Simulation summary

Q: What does r2SCAN+rVV10 give for MoCl5 adsorbed on a full inhibitor layer of butanethiol (bound by BuSH → C4H9* + S* + ½ H2; 2.7 per nm²), less one molecule per cell, on bare tungsten(110) (in-plane cell area 1.48 nm²)?
A: The shortest Cl–W distance between the molecule and the surface (Cl in the molecule, W in the surface) is 2.47 Å, the shortest Mo–W distance between the molecule and the surface (Mo in the molecule, W in the surface) is 2.60 Å, the h(Mo) of the precursor above the uppermost heavy atom of the unperturbed layer is -2.2 Å and the adsorbate net charge from Bader analysis is -1.80 e.